Computed values

crystal	case	functional	remark	result
a-Al2O3 with an OH site density of 7.2 sites/nm²	reaction O-H* + Mo(NtBu)2(NMe2)2 → O-Mo(NtBu)2(NMe2)* + HNMe2 (Mo(NtBu)2(NMe2)2 = bis(tert-butylimido)bis(dimethylamido)molybdenum) at a full inhibitor layer of ethanol (bound by EtOH + OH* → C2H5O* + H2O; 5.4 per nm²), less one molecule per cell,, 1.11 nm² cell	r2SCAN+rVV10	not checked against measurements; one patch of a glass that a learned potential made; the slab has a lower form; the top may be a constrained point on the way into the layer	apparent barrier (transition state vs. separated reactants) 1.30 eV; E_TS(inhibited) − E_TS(uninhibited), each at its best site 2.48 eV
bare W(110)	reaction AlEt3 → AlEt2* + Et* (AlEt3 = triethylaluminium) at a full inhibitor layer of (dimethylamino)trimethylsilane (bound by SiMe3(NMe2) → SiC5H14N* + ½ H2; 2.0 per nm²), less one molecule per cell,, 1.48 nm² cell	optB88-vdW//r2SCAN+rVV10	not checked against measurements	apparent barrier (transition state vs. separated reactants) -2.05 eV; surface reaction barrier starting from the adsorbed state 0.24 eV; E_TS(inhibited) − E_TS(uninhibited), each at its best site 0.11 eV; final-state energy with products adsorbed, relative to reactants at infinite separation -2.20 eV
TiN (100), bare	reaction [C5H7O2]* + Mo(NMe2)4 → NMe2* + [C5H7O2]Mo(NMe2)3* (Mo(NMe2)4 = tetrakis(dimethylamido)molybdenum) at a full inhibitor layer of acetylacetone (enol) (bound by Hacac → C5H7O2* + ½ H2; 3.4 per nm²), 1.78 nm² cell	optB88-vdW//r2SCAN+rVV10	not checked against measurements; a structure isn't fully relaxed; from a constrained structure, not a true saddle; its electronic state is in doubt	apparent barrier (transition state vs. separated reactants) 3.53 eV; surface reaction barrier starting from the adsorbed state 4.28 eV
a-SiO2 with an OH site density of 4.1 sites/nm²	reaction [C2H2N3]* + HfCl4 → Cl* + [C2H2N3]HfCl3 at a full inhibitor layer of 1,2,4-triazole (bound by triazole + OH* → C2H2N3* + H2O; 3.4 per nm²), less one molecule per cell,, 1.45 nm² cell	rev-vdW-DF2//r2SCAN+rVV10	not checked against measurements; one patch of a glass that a learned potential made; the slab has a lower form	apparent barrier (transition state vs. separated reactants) 0.05 eV; surface reaction barrier starting from the adsorbed state 1.51 eV; final-state energy with products adsorbed, relative to reactants at infinite separation -1.11 eV; ΔE_rxn (separated reactants → separated products) 0.22 eV
hydrogenated amorphous silicon carbonitride (SiCN:H) with 39% H (modelled as Si36N22C28H54)	reaction Si-CH3 + HBr → Si-Br + CH4 of one molecule with one Si-CH3 bond, at one 1.87 Å bond picked for a low product, with the attacked Si bonded to 2 N and 2 C, and the leaving C to 3 H and 1 Si at angles of 110°, 111° and 113° to the bond	rev-vdW-DF2 on r2SCAN+rVV10 geometries	barely checked against measurements; the glass is a bond-switching model; probably about 0.2 eV too low, to judge by coupled cluster on molecules	relative TS energy ΔE_TS (w.r.t. the gas-phase reactant and guest-free glass) 0.77 eV; energy barrier relative to the most stable pre-reaction complex at the bond 0.50 eV
a-Si3N4 surface bearing 4.3 NH2 groups and 4.3 NH groups per nm²	reaction Mo(CO)6 → MoC6O6(NH2)* (in which the surface's Si-N bond parts, with what it took from the surface in brackets) at a full inhibitor layer of acetic acid (bound by AcOH + NH2* → C2H3O2* + NH3; 4.3 per nm²), 1.16 nm² cell	ωB97M-V//r2SCAN+rVV10	not checked against measurements; its edge-sharing tetrahedra may be unusually reactive; one patch of a glass that a learned potential made; the slab has a lower form	apparent barrier (transition state vs. separated reactants) 1.15 eV; surface reaction barrier starting from the adsorbed state 1.83 eV; E_TS(inhibited) − E_TS(uninhibited), each at its best site -0.01 eV; final-state energy with products adsorbed, relative to reactants at infinite separation -0.46 eV
clean Ru(0001)	reaction [C5H7O2]* + Ru(cymene)(chd) → [C5H7O2]Ru(cymene)* + chd (Ru(cymene)(chd) = (1,3-cyclohexadiene)(p-cymene)ruthenium) at a full inhibitor layer of acetylacetone (enol) (bound by Hacac → C5H7O2* + ½ H2; 2.5 per nm²), less one molecule per cell,, 1.57 nm² cell	optB88-vdW//r2SCAN+rVV10	not checked against measurements; from a constrained structure, not a true saddle; the true top may be higher	apparent barrier (transition state vs. separated reactants) 0.27 eV; surface reaction barrier starting from the adsorbed state 1.45 eV
hydroxylated monoclinic ZrO2(-111) with 4.5 bridging OH nm⁻²	reaction O-H* + MoCl5 → O-MoCl4* + HCl at a full inhibitor layer of aniline (bound by aniline + OH* → C6H6N* + H2O; 2.3 per nm²), 1.33 nm² cell	optB88-vdW//r2SCAN+rVV10	not checked against measurements; from a constrained structure, not a true saddle	apparent barrier (transition state vs. separated reactants) -0.58 eV; surface reaction barrier starting from the adsorbed state 1.26 eV; E_TS(inhibited) − E_TS(uninhibited), each at its best site 1.29 eV